Relaxed structures from a DFT study of interstitial Ga near the interface of amorphous HfO2 on amorphous In3GaZn2O8

They can include metastable forms and reference structures, such as a clean host or a free molecule. Learned potentials proposed many of the starting structures, and made any amorphous part.

A periodic cell (Ga11Hf40In30O160Zn20, charge +3), relaxed in r2SCAN:
261
Lattice="11 0 0 0 11 0 0 0 26.6804" pbc="T T T"
O 5.209 3.253 0.006
O 4.389 5.748 0.292
In 1.773 9.274 0.327
Zn 7.231 6.994 0.498
O 4.262 0.037 0.558
O 3.52 8.239 0.577
Ga 0.865 4.093 0.748
In 9.736 1.891 0.928
O 10.565 5.463 0.951
Zn 4.691 1.787 1.107
O 0.362 7.911 1.218
O 7.08 5.191 1.252
O 7.264 9.911 1.267
In 5.225 9.41 1.439
O 8.814 7.397 1.555
Zn 7.296 0.742 1.831
In 9.574 9.404 1.766
O 1.971 5.096 1.943
O 0.838 10.32 1.939
O 0.515 2.704 2.006
Zn 5.712 4.068 2.009
In 3.62 6.583 2.015
In 8.841 5.296 2.328
O 9.234 0.396 2.441
Ga 0.696 6.445 2.393
In 1.727 1.045 2.587
O 6.166 2.145 2.574
O 3.435 2.184 2.605
O 9.002 3.206 2.759
O 5.078 7.908 2.881
Zn 3.029 3.987 3.346
O 4.669 5.094 3.292
O 2.071 7.343 3.27
O 3.05 10.288 3.459
O 10.462 5.913 3.666
In 1.324 9.145 3.804
O 5.617 10.497 3.776
Zn 4.44 1.063 3.935
Zn 7.573 2.48 3.939
O 10.172 9.121 3.891
In 10.836 3.49 4.016
O 7.849 5.655 4.22
Ga 4.337 9.157 4.168
O 0.559 1.293 4.355
In 9.805 0.154 4.538
In 5.822 6.542 4.559
O 1.74 3.952 4.716
In 9.188 7.37 4.683
O 7.261 8.151 4.832
O 7.902 0.758 4.977
O 4.102 7.681 5.288
O 3.436 1.489 5.544
In 6.775 9.968 5.532
O 6.935 3.157 5.66
O 9.657 3.678 5.674
Ga 7.99 4.701 5.865
O 1.763 9.352 5.875
In 1.463 0.967 6.283
O 6.245 5.595 6.354
O 4.714 9.908 6.376
O 10.547 0.033 6.561
O 9.798 7.94 6.569
In 2.203 4.3 6.664
Ga 3.318 8.592 6.688
Zn 5.484 3.683 6.949
Ga 4.202 0.585 6.985
In 7.571 1.566 6.981
Zn 0.227 9.116 7.045
O 7.587 10.471 7.365
O 5.543 1.677 7.499
O 8.695 5.332 7.475
O 0.838 5.522 7.538
O 1.158 2.62 7.645
O 3.921 4.506 7.617
In 10.388 3.981 7.746
O 2.659 0.296 7.94
Ga 9.069 7.056 7.982
O 9.1 2.281 8.114
Zn 6.271 6.104 8.199
O 2.843 8.081 8.342
In 9.979 0.356 8.609
O 7.46 7.593 8.746
O 6.332 4.113 8.838
O 0.391 9.723 8.89
Zn 1.427 6.678 9.008
In 6.936 9.655 9.178
O 10.34 6.999 9.316
Zn 2.046 1.96 9.354
Zn 5.419 1.313 9.535
In 2.545 9.778 9.598
O 4.933 10.391 9.612
In 4.343 4.461 9.72
O 7.295 1.232 9.764
O 9.963 4.217 9.845
O 3.944 2.433 9.869
In 7.954 3.355 9.86
O 5.255 6.438 9.886
O 8.953 9.955 9.862
O 2.624 5.657 10.257
Ga 10.46 8.735 10.327
O 10.393 1.191 10.464
O 2.243 0.477 10.723
O 1.29 8.012 10.716
Ga 9.748 5.885 10.828
O 1.616 2.978 11.144
In 6.973 7.047 11.084
O 7.954 5.234 11.218
In 3.731 7.199 11.16
O 6.56 9.06 11.216
In 8.514 0.575 11.343
O 9.123 7.628 11.388
In 10.586 3.01 11.618
O 3.472 9.171 11.617
Ga 5.095 10.121 11.622
Zn 0.708 0.361 11.836
O 8.483 2.677 11.848
In 3.516 1.909 11.924
O 4.047 4.077 12.062
In 1.996 4.792 12.112
O 10.773 9.67 12.105
O 5.402 0.897 12.218
O 10.839 5.221 12.197
O 5.356 6.757 12.583
In 1.327 8.341 12.818
Zn 8.037 4.212 12.965
O 10.796 1.48 13.146
O 8.025 10.648 13.076
O 2.58 6.591 13.184
In 9.116 8.774 13.162
Ga 4.957 5.087 13.282
O 2.588 0.976 13.554
O 5.177 9.85 13.672
O 6.364 4.07 13.805
O 1.226 3.911 13.945
O 10.703 7.49 13.903
Zn 5.863 8.051 14.011
O 7.701 7.645 14.072
Hf 6.35 0.411 14.239
Zn 3.36 10.359 14.342
O 9.186 4.602 14.445
Hf 10.973 5.576 14.403
Zn 9.78 0.715 14.704
Hf 1.184 2.017 14.693
O 2.228 8.755 14.701
O 4.298 5.274 15.015
O 5.195 1.917 15.104
O 8.08 0.429 15.41
Hf 3.153 6.98 15.36
O 0.486 10.942 15.38
O 10.434 2.428 15.649
Zn 8.288 6.682 15.58
O 4.904 7.967 15.693
Hf 5.813 3.882 15.782
O 1.499 5.905 15.834
O 2.473 2.355 16.216
O 5.85 10.727 16.16
O 10.01 5.941 16.284
O 3.114 10.696 16.291
O 7.482 2.796 16.387
Hf 9.255 3.848 16.447
O 6.948 5.431 16.402
Hf 1.357 9.721 16.655
Hf 4.343 1.167 16.84
O 7.675 7.937 17.053
Hf 5.852 8.927 17.207
Hf 7.824 0.915 17.327
O 2.54 7.81 17.306
O 4.64 3.418 17.362
O 10.828 8.278 17.382
O 0.177 4.104 17.589
Hf 0.663 6.402 17.653
O 9.525 10.66 17.668
Hf 2.066 3.308 17.899
O 9.295 2.074 18.204
O 8.638 4.623 18.244
O 5.963 1.261 18.28
Hf 9.07 8.785 18.346
Hf 7.076 6 18.362
O 5.328 7.361 18.415
O 4.53 9.893 18.532
O 7.27 10.029 18.522
O 1.329 10.636 18.477
O 3.388 1.853 18.664
O 2.231 5.178 18.712
O 0.934 2.123 19.117
Hf 10.535 0.549 19.204
Hf 3.604 8.133 19.281
Hf 5.257 2.962 19.399
Hf 10.095 3.662 19.408
O 6.013 4.787 19.407
O 10.714 5.864 19.498
O 8.373 7.152 19.474
O 1.503 7.7 19.733
Hf 5.998 10.723 20.05
Hf 2.557 0.634 20.074
O 10.012 9.434 20.065
O 6.866 2.352 20.442
Hf 1.581 5.76 20.615
O 3.673 6.617 20.648
O 4.568 1.038 20.708
O 9.845 1.915 20.659
O 2.796 9.665 20.718
O 8.794 4.475 20.775
O 5.234 9.063 20.916
O 0.689 0.157 20.981
O 0.53 3.987 21.011
O 4.316 3.639 21.118
Hf 9.362 6.333 21.1
Hf 0.777 9.055 21.183
O 7.46 10.713 21.39
O 2.345 1.887 21.714
Hf 7.527 3.402 21.908
O 0.166 6.939 21.899
Hf 0.339 2.128 22.013
O 8.11 7.635 22.027
Hf 4.469 5.443 22.124
O 6.49 5.137 22.35
O 2.345 5.582 22.504
Hf 4.018 9.06 22.515
Hf 4.184 2.135 22.612
Hf 8.398 9.537 22.574
O 2.058 8.499 22.808
O 10.397 9.382 22.864
O 4.221 0.012 23.051
O 8.93 5.447 23.127
O 6.261 2.271 23.232
O 8.997 2.581 23.178
O 4.945 7.249 23.211
O 0.482 0.78 23.628
O 4.161 4.035 23.628
Hf 7.297 6.599 23.69
O 0.548 3.288 23.758
Hf 1.373 6.814 23.753
O 7.33 8.691 24.131
O 8.71 10.881 24.277
Hf 9.834 4.167 24.429
Hf 7.634 1.673 24.595
O 3.279 1.879 24.598
O 3.985 9.084 24.683
Hf 10.798 10.232 24.728
O 10.968 5.857 24.903
O 5.89 5.774 25.009
O 2.849 6.183 25.008
Hf 4.036 0.034 25.11
O 6.13 0.224 25.149
Hf 1.184 1.91 25.187
O 8.108 3.511 25.329
O 0.643 8.339 25.254
Hf 4.515 7.287 25.449
O 8.401 6.548 25.53
Hf 3.811 4.288 25.574
O 1.982 10.778 25.551
Hf 7.478 9.869 25.828
O 10.825 0.703 26.204
O 10.657 3.234 26.171
Zn 6.746 4.461 26.156
O 9.451 9.227 26.249
Hf 10.175 7.131 26.314
O 2.213 3.411 26.356
O 6.094 8.318 26.421
O 8.002 1.127 26.622

A periodic cell (Ga11Hf40In30O160Zn20, charge +3), relaxed in r2SCAN:
261
Lattice="11 0 0 0 11 0 0 0 26.6804" pbc="T T T"
O 5.965 8.327 0.053
In 1.67 9.316 0.186
O 4.284 5.683 0.281
Zn 7.039 6.733 0.266
O 5.131 0.007 0.49
O 3.368 8.234 0.679
Ga 0.72 4.112 0.75
In 9.536 1.848 0.902
O 10.442 5.5 0.931
Zn 5.127 1.877 1.177
O 0.211 7.898 1.176
O 6.982 5.042 1.25
O 7.479 9.722 1.621
In 9.749 9.537 1.686
O 8.511 7.317 1.755
O 0.542 2.626 1.904
In 4.676 9.525 1.859
O 0.768 10.267 1.86
In 1.879 1.016 2.002
O 1.823 5.076 1.995
In 3.575 6.47 2.025
In 8.781 5.243 2.34
O 3.572 2.175 2.437
Ga 0.631 6.502 2.401
O 9.265 0.456 2.495
Zn 7.252 0.46 2.561
Ga 7.149 8.197 2.627
O 6.369 2.239 2.7
O 9.107 3.196 2.671
Zn 6.054 4.157 2.71
O 5.36 7.67 2.842
O 3.129 10.465 2.944
O 2.064 7.385 3.204
Zn 2.946 3.798 3.278
O 4.483 5.04 3.398
O 5.759 10.553 3.562
O 10.367 5.986 3.679
In 1.559 9.304 3.709
Zn 4.309 0.879 3.843
O 10.333 9.16 3.843
In 10.948 3.284 3.942
O 7.42 5.271 4.025
Zn 7.856 2.56 4.128
O 0.722 1.223 4.236
O 7.512 8.195 4.46
In 9.935 0.147 4.563
In 5.524 6.434 4.683
O 1.783 3.882 4.795
In 9.499 7.484 4.801
O 7.961 0.69 4.942
In 6.623 9.892 5.377
O 3.54 1.293 5.509
O 9.57 3.513 5.463
O 3.689 6.841 5.66
O 6.92 3.124 5.833
Ga 7.92 4.712 5.825
O 1.829 9.245 5.758
In 1.564 1.202 6.228
In 2.521 5.175 6.261
O 4.739 9.592 6.346
O 6.448 5.866 6.383
O 10.684 0.08 6.531
Ga 3.301 8.403 6.553
O 9.83 8.134 6.67
Ga 4.228 0.3 6.931
In 7.598 1.394 7.022
Zn 5.394 3.403 7.016
Zn 0.386 9.236 7.061
O 8.966 5.419 7.184
O 7.469 10.286 7.202
O 5.537 1.444 7.465
O 3.851 4.311 7.537
O 0.929 5.526 7.457
In 10.506 3.959 7.632
O 2.684 0.246 7.885
O 0.87 2.308 7.896
Ga 9.121 7.07 7.976
O 9.077 2.334 8.064
Zn 6.245 6.101 8.234
O 2.779 8.072 8.278
In 10.314 0.592 8.577
O 6.324 4.11 8.779
O 7.524 7.522 8.795
O 0.489 9.791 8.918
Zn 1.432 6.698 8.994
In 7.015 9.629 9.122
O 10.405 7.025 9.294
Zn 2.1 1.958 9.379
Zn 5.392 1.25 9.497
In 4.3 4.463 9.644
In 2.621 9.78 9.564
O 4.96 10.326 9.593
O 7.284 1.218 9.663
O 9.034 10.035 9.727
In 7.979 3.361 9.779
O 9.982 4.263 9.76
O 3.979 2.434 9.873
O 5.241 6.429 9.889
O 2.615 5.651 10.243
Ga 10.496 8.802 10.289
O 10.42 1.217 10.52
O 2.304 0.469 10.743
O 1.325 8.027 10.736
Ga 9.777 5.912 10.789
In 6.99 7.059 11.08
In 8.51 0.564 11.242
O 1.642 2.97 11.185
O 7.983 5.254 11.186
In 3.714 7.198 11.161
O 6.646 9.09 11.193
O 9.16 7.665 11.346
In 10.589 3.044 11.585
O 3.523 9.17 11.625
Ga 5.144 10.105 11.603
O 8.479 2.684 11.771
Zn 0.754 0.396 11.851
In 3.557 1.911 11.939
O 4.062 4.089 12.062
In 2.017 4.793 12.12
O 10.789 9.711 12.094
O 5.438 0.884 12.205
O 10.851 5.228 12.173
O 5.372 6.788 12.583
In 1.334 8.376 12.818
Zn 8.061 4.207 12.918
O 8.054 10.703 13.032
In 9.118 8.806 13.119
O 10.834 1.531 13.158
O 2.588 6.609 13.192
Ga 4.986 5.105 13.259
O 2.635 1.002 13.597
O 5.213 9.858 13.691
O 6.399 4.101 13.792
O 10.704 7.513 13.883
O 1.243 3.952 13.967
O 7.715 7.681 14.063
Zn 5.866 8.051 14.057
Hf 6.383 0.413 14.224
O 9.203 4.6 14.419
Hf 10.973 5.6 14.38
Zn 3.396 10.372 14.379
Zn 9.803 0.745 14.676
Hf 1.202 2.052 14.693
O 2.24 8.782 14.713
O 4.329 5.298 15.001
O 5.218 1.936 15.084
Hf 3.167 6.989 15.343
O 8.116 0.397 15.392
O 0.528 10.989 15.392
Zn 8.283 6.721 15.575
O 10.448 2.443 15.677
O 4.895 8.004 15.738
Hf 5.842 3.902 15.76
O 1.497 5.939 15.831
O 2.495 2.38 16.236
O 5.875 10.759 16.196
O 9.999 5.954 16.268
O 7.504 2.789 16.353
Hf 9.254 3.868 16.434
O 6.982 5.433 16.402
O 3.17 10.686 16.362
Hf 1.36 9.749 16.66
Hf 4.365 1.223 16.823
O 7.653 7.945 17.067
Hf 7.845 0.91 17.303
O 2.534 7.815 17.316
O 10.837 8.278 17.335
Hf 5.858 8.964 17.287
O 4.691 3.447 17.37
O 0.157 4.127 17.602
Hf 0.624 6.391 17.637
O 9.571 10.677 17.646
Hf 2.028 3.3 17.922
O 8.643 4.631 18.244
O 5.972 1.297 18.282
O 9.251 2.061 18.272
Hf 9.092 8.81 18.318
Hf 7.081 6.004 18.371
O 5.311 7.318 18.415
O 7.296 10.072 18.515
O 1.395 10.611 18.51
O 3.394 1.87 18.681
O 2.213 5.192 18.717
O 4.633 9.811 18.778
O 0.897 2.1 19.077
Hf 3.516 8.081 19.19
Hf 10.526 0.526 19.259
Hf 5.223 2.984 19.404
Hf 10.076 3.662 19.431
O 6.11 4.748 19.482
O 10.686 5.872 19.521
O 8.354 7.184 19.484
O 1.476 7.72 19.767
O 10.144 9.406 19.939
Hf 2.624 0.566 20.072
Hf 6.23 10.99 20.144
O 6.816 2.237 20.468
Hf 1.538 5.765 20.611
O 3.696 6.664 20.628
O 9.903 1.933 20.705
O 4.569 1.069 20.763
O 8.77 4.489 20.8
O 2.97 9.601 20.785
O 0.751 0.123 21.009
O 0.545 3.981 21.015
O 4.306 3.714 21.12
Hf 9.303 6.375 21.138
O 7.971 10.874 21.067
Hf 0.732 9.047 21.223
O 2.334 1.93 21.63
O 5.825 9.601 21.685
Hf 7.429 3.447 21.889
O 0.124 6.965 21.905
Hf 0.384 2.12 22.033
Hf 4.428 5.526 22.143
O 7.984 7.643 22.056
O 6.431 5.192 22.415
O 2.308 5.637 22.497
Hf 7.942 9.592 22.531
Hf 4.099 2.214 22.633
Hf 4.034 9.226 22.642
O 10.091 9.36 22.749
O 2.002 8.579 22.872
O 8.9 5.494 23.141
O 4.001 0.146 23.176
O 6.159 2.327 23.189
O 8.831 2.663 23.19
O 4.824 7.338 23.304
O 4.09 4.125 23.621
O 0.565 0.654 23.705
Hf 7.26 6.636 23.748
Hf 1.359 6.87 23.738
O 0.402 3.222 23.789
O 8.531 10.928 24.148
O 7.173 8.66 24.334
Hf 9.716 4.174 24.458
Hf 7.506 1.684 24.587
O 3.13 1.983 24.572
Hf 10.403 10.233 24.561
O 6.092 0.192 24.858
O 10.947 5.896 24.887
O 3.839 9.261 24.868
O 2.797 6.31 25.027
O 5.895 5.884 25.142
O 0.535 8.498 25.224
Hf 4.096 0.244 25.251
Hf 1.096 1.878 25.273
O 8.04 3.481 25.421
O 8.402 6.435 25.546
Hf 4.453 7.373 25.527
Hf 3.705 4.258 25.56
Hf 7.188 9.927 26.077
O 10.772 0.539 26.168
O 10.526 3.154 26.193
Zn 6.541 4.275 26.225
Hf 10.122 7.145 26.245
O 9.217 9.167 26.232
O 5.11 2.971 26.274
O 2.039 3.526 26.296
O 2.374 0.353 26.496
O 7.881 0.94 26.579

A periodic cell (Ga11Hf40In30O160Zn20, charge +3), relaxed in HSE06:
261
Lattice="11 0 0 0 11 0 0 0 26.6804" pbc="T T T"
In 1.636 9.343 0.222
O 4.32 5.733 0.274
Zn 7.115 6.776 0.268
O 4.954 0.034 0.52
Ga 0.727 4.107 0.74
O 3.372 8.3 0.667
In 9.565 1.84 0.907
O 10.441 5.503 0.913
Zn 4.839 1.852 1.156
O 7.051 5.087 1.247
O 0.212 7.911 1.169
O 7.452 9.718 1.536
In 9.713 9.514 1.7
O 8.486 7.363 1.848
O 1.879 5.113 1.905
In 4.551 9.598 1.927
O 0.723 10.297 1.891
O 0.452 2.708 1.974
In 3.6 6.539 1.987
Zn 7.155 0.528 2.213
Zn 5.822 4.118 2.308
In 1.668 1.067 2.392
In 8.794 5.266 2.388
Ga 0.664 6.491 2.359
O 9.209 0.455 2.473
O 3.427 2.189 2.513
O 6.263 2.274 2.569
Ga 7.082 8.28 2.628
O 9.025 3.232 2.811
O 5.312 7.726 2.842
O 3.015 10.472 3.068
O 2.084 7.394 3.158
Zn 2.923 3.909 3.272
O 4.551 5.086 3.342
O 5.72 10.664 3.475
O 10.469 5.943 3.637
O 10.255 9.127 3.846
In 1.469 9.224 3.752
Zn 4.245 0.899 3.894
Zn 7.628 2.496 4.023
In 10.884 3.46 4.036
O 0.594 1.313 4.303
O 7.827 5.742 4.282
O 7.405 8.377 4.447
In 9.841 0.133 4.545
In 5.539 6.467 4.698
In 9.301 7.38 4.691
O 1.771 4.025 4.766
O 7.919 0.742 4.96
In 6.553 10.029 5.341
O 3.423 1.308 5.532
O 6.977 3.165 5.745
O 9.713 3.743 5.665
O 3.688 6.885 5.654
O 1.763 9.237 5.779
Ga 8.011 4.719 5.903
In 1.483 1.117 6.288
In 2.505 5.226 6.296
O 4.682 9.68 6.295
O 6.297 5.669 6.382
O 10.602 0.037 6.511
O 9.793 7.95 6.571
Ga 3.28 8.45 6.552
Ga 4.194 0.368 6.952
In 7.572 1.441 7.025
Zn 5.442 3.546 6.966
Zn 0.248 9.168 7.019
O 7.398 10.345 7.19
O 5.512 1.535 7.404
O 3.813 4.306 7.535
O 8.754 5.318 7.499
O 0.929 5.531 7.515
In 10.515 3.973 7.705
O 2.663 0.234 7.91
O 0.824 2.26 7.923
Ga 9.1 7.043 7.989
O 9.065 2.316 8.072
Zn 6.307 6.067 8.242
O 2.793 8.09 8.277
In 10.27 0.577 8.587
O 6.298 4.085 8.807
O 7.494 7.565 8.76
O 0.43 9.766 8.874
Zn 1.437 6.724 9.028
In 6.991 9.646 9.099
O 10.377 7.03 9.308
Zn 2.081 1.94 9.396
Zn 5.389 1.303 9.456
In 4.277 4.465 9.617
In 2.57 9.763 9.566
O 4.98 10.376 9.564
O 7.27 1.275 9.677
O 8.997 10.05 9.729
In 7.99 3.387 9.772
O 10.008 4.239 9.809
O 3.954 2.447 9.882
O 5.251 6.402 9.892
O 2.63 5.671 10.274
Ga 10.464 8.809 10.288
O 10.4 1.199 10.53
O 2.29 0.446 10.75
O 1.292 8.059 10.724
Ga 9.781 5.911 10.805
In 6.989 7.062 11.046
In 8.478 0.591 11.233
O 1.636 2.965 11.2
O 7.99 5.27 11.174
In 3.765 7.18 11.182
O 6.611 9.073 11.159
O 9.142 7.669 11.35
In 10.592 3.029 11.588
O 3.538 9.148 11.564
Ga 5.135 10.118 11.556
O 8.491 2.701 11.767
Zn 0.733 0.386 11.855
In 3.553 1.909 11.931
O 4.048 4.078 12.085
In 2.022 4.784 12.122
O 10.782 9.696 12.108
O 5.419 0.876 12.202
O 10.863 5.231 12.181
O 5.403 6.763 12.587
In 1.317 8.341 12.807
Zn 8.059 4.21 12.914
O 8.032 10.697 13
In 9.114 8.811 13.11
O 10.848 1.538 13.169
O 2.608 6.612 13.178
Ga 4.985 5.089 13.265
O 2.648 1.014 13.594
O 5.203 9.856 13.678
O 6.4 4.089 13.792
O 10.699 7.5 13.874
O 1.258 3.961 13.969
Zn 5.875 8.057 14.038
O 7.732 7.744 14.114
Hf 6.388 0.393 14.205
O 9.2 4.613 14.424
Hf 10.977 5.591 14.377
Zn 3.392 10.37 14.368
Zn 9.826 0.765 14.702
Hf 1.223 2.056 14.687
O 2.235 8.775 14.695
O 4.347 5.296 15.009
O 5.243 1.921 15.088
Hf 3.178 6.988 15.333
O 0.553 0.004 15.407
O 8.127 0.392 15.374
Zn 8.297 6.714 15.574
O 10.469 2.462 15.673
O 4.905 7.997 15.73
Hf 5.862 3.886 15.757
O 1.507 5.946 15.821
O 2.513 2.37 16.238
O 5.899 10.748 16.196
O 10.019 5.941 16.272
O 7.523 2.775 16.358
Hf 9.263 3.868 16.438
O 7.017 5.405 16.407
O 3.188 10.677 16.358
Hf 1.381 9.745 16.653
Hf 4.388 1.213 16.819
O 7.668 7.917 17.091
Hf 7.859 0.891 17.289
O 2.552 7.805 17.307
O 10.855 8.265 17.338
Hf 5.875 8.947 17.277
O 4.718 3.414 17.364
O 0.176 4.115 17.606
Hf 0.64 6.375 17.627
O 9.581 10.66 17.646
Hf 2.041 3.282 17.919
O 5.994 1.277 18.286
O 9.274 2.037 18.272
O 8.669 4.614 18.253
Hf 9.111 8.795 18.319
Hf 7.106 5.99 18.37
O 5.333 7.299 18.406
O 7.313 10.054 18.506
O 1.409 10.602 18.506
O 3.415 1.862 18.68
O 2.231 5.175 18.708
O 4.657 9.779 18.768
O 0.919 2.085 19.079
Hf 3.54 8.052 19.176
Hf 10.546 0.51 19.253
Hf 5.249 2.962 19.4
Hf 10.102 3.636 19.429
O 6.122 4.729 19.463
O 10.714 5.849 19.526
O 8.389 7.16 19.485
O 1.5 7.694 19.757
O 10.168 9.398 19.936
Hf 2.645 0.553 20.065
Hf 6.247 10.965 20.133
O 6.829 2.218 20.481
Hf 1.563 5.744 20.602
O 3.715 6.641 20.623
O 9.934 1.913 20.707
O 4.589 1.043 20.751
O 8.797 4.455 20.804
O 2.985 9.578 20.761
O 0.781 0.107 21
O 0.571 3.962 21.011
O 4.341 3.682 21.125
Hf 9.338 6.338 21.125
O 7.983 10.856 21.062
Hf 0.766 9.029 21.202
O 2.367 1.907 21.635
O 5.857 9.565 21.663
Hf 7.462 3.413 21.897
O 0.154 6.948 21.899
Hf 0.42 2.099 22.029
O 8.027 7.609 22.045
Hf 4.456 5.496 22.134
O 6.463 5.159 22.404
O 2.338 5.616 22.488
Hf 7.99 9.56 22.505
Hf 4.134 2.188 22.633
Hf 4.071 9.19 22.608
O 10.111 9.353 22.746
O 2.029 8.555 22.846
O 4.027 0.116 23.144
O 8.925 5.452 23.143
O 6.194 2.3 23.215
O 8.852 2.627 23.21
O 4.867 7.297 23.273
O 4.126 4.106 23.625
O 0.575 0.638 23.698
Hf 7.29 6.603 23.721
Hf 1.393 6.855 23.718
O 0.429 3.189 23.791
O 8.532 10.88 24.179
O 7.211 8.63 24.29
Hf 9.754 4.135 24.454
Hf 7.531 1.654 24.606
O 3.195 1.971 24.583
Hf 10.436 10.215 24.556
O 3.9 9.203 24.784
O 6.103 0.186 24.923
O 10.985 5.869 24.866
O 2.828 6.285 25.018
O 5.933 5.876 25.123
Hf 4.075 0.175 25.211
O 0.56 8.481 25.213
Hf 1.132 1.827 25.285
O 8.071 3.446 25.434
Hf 3.685 4.286 25.55
O 8.44 6.441 25.537
Hf 4.499 7.366 25.501
Hf 7.246 9.865 26.012
O 10.733 0.544 26.153
O 10.546 3.135 26.206
Zn 6.591 4.31 26.178
Hf 10.172 7.125 26.215
O 9.254 9.136 26.23
O 2.299 0.235 26.285
O 2.048 3.491 26.299
O 5.086 3.122 26.427
O 7.874 0.93 26.634
O 5.999 8.316 26.663
